DFT results

[DFT (PBEsol)] NiTlTe (C2/m), on the lattice of NiTlSe: density of states within about 0.2 eV of the Fermi level = 0.389 states/eV per atom
[BEEF-vdW] trigonal Co4 Ni3 Pd3 (P3m1), under uniaxial strain of -2% in the [11-20] direction: density of states within about 0.2 eV of the Fermi level = 1.151 states/eV per atom, spin polarisation near the Fermi level = -70.38 %, largest spin moment on one atom = 1.843 μB